{"compound": "Au2Cs4SbP", "space_group": "No. 38", "method": "HSE", "remark": "doubtful: it includes the strain energy of another functional's geometry", "E_mix (ref. Cs2AuSb and Cs2AuP, both Cmcm) [meV/atom]": -1.078}